| compound | case | method | remark | ICOHP(Cl-Zr), mean for added Cl bonded to 4 Zr [eV] | average covalent bond order ICOBI between Cl and Zr for newly added Cl bonded to 4 Zr |
|---|---|---|---|---|---|
| originally bare ZrN(100) in which 2.4 N per nm² were replaced by 3 Cl apiece | 0.84 nm² surface cell | r2SCAN+rVV10 | from a provisional projection | -1.76 | 0.27 |